Simulation summary

Q: What does PET-OMat-S (machine-learned potential) give for LaHfCu2 (P4/mmm) (on the lattice of LaHfRh2) (remark: without LO-TO splitting)?
A: The highest zone-center phonon frequency is 146 cm-1.

Task: estimate the r2SCAN+SOC result for WMo3 (Immm).
Answer: density of states within about 0.4 eV of the Fermi level 0.547 states/eV per atom